{"formula": "LiAg3Ru2O6", "sg": "C2/m", "xc": "r2SCAN meta-GGA", "nearest neighbours (Ru–O) [Å]": 1.99, "nearest neighbours (Li–O) [Å]": 2.09, "nearest neighbours (Ag–O) [Å]": 2.10}